Within r2SCAN, InZnGd (space group P63mc) is found to have a density of 8.10 g cm⁻³, an energy relative to competing phases of -62 meV/atom, an E_coh of 3.19 eV per atom and a DOS(E_F) of 0.11 per eV per atom. Within PBE0, BeLiF3 (space group R-3c) is found to have a calculated energy gap of 11.17 eV. MgSiN2 (space group R-3m) was studied in HSE06, where its calculated energy gap equals 5.89 eV. Measurements on MgSiN2 (Pna21) find a band gap of 5.6 eV (X-ray emission and absorption). Within PBE, LaEuMg (space group I4mm) is found to have an average volume per atom of 34.3 Å³/atom.